According to PBEsol, Y2ScInN4 in P2/m (-0.8% biaxial strain in the (001) plane) has an effective mass of electrons of 0.26 m_e.
At the PBE level, TiW in Pm-3m shows an average volume per atom of 16.0 Å³/atom.